r2SCAN gives Ba2Pd2Ga (space group Immm) a 5p orbital population per Ba atom (occupied states) of 6.0, an E$_F$-referenced center of mass of the occupied Ba 5p partial DOS of -13.95 eV, a 4d orbital population per Pd atom (occupied states) of 9.5, an E$_F$-referenced center of mass of the occupied Pd 4d partial DOS of -2.85 eV, a 4s orbital population per Ga atom (occupied states) of 1.5 and an E$_F$-referenced center of mass of the occupied Ga 4s partial DOS of -6.01 eV.
r2SCAN gives CsNiH$_3$ (space group P6$_3$/mmc, #194) a 5p orbital population per Cs atom (occupied states) of 6.0, a Cs 5p-band center vs. VBM (occupied states) of -9.48 eV, a 3d orbital population per Ni atom (occupied states) of 8.8, a Ni 3d-band center vs. VBM (occupied states) of -1.98 eV, a 1s orbital population per H atom (occupied states) of 1.4 and a H 1s-band center vs. VBM (occupied states) of -4.47 eV.
r²SCAN+rVV10 gives C$_{11}$H$_{18}$EuI$_2$N$_4$O$_3$ (space group P$\bar{1}$, #2) a 4f orbital population per Eu atom (occupied states) of 6.7, a Eu 4f-band center vs. VBM (occupied states) of -0.34 eV, a 2p orbital population per C atom (occupied states) of 2.5, a C 2p-band center vs. VBM (occupied states) of -7.37 eV, a 2p orbital population per O atom (occupied states) of 4.5 and an O 2p-band center vs. VBM (occupied states) of -6.53 eV.
r²SCAN+rVV10 gives C5H3BrN2S (space group P21/c) a 3p orbital population per S atom (occupied states) of 3.8, a S 3p-band center vs. VBM (occupied states) of -3.80 eV, a 4p orbital population per Br atom (occupied states) of 5.0 and a Br 4p-band center vs. VBM (occupied states) of -3.17 eV.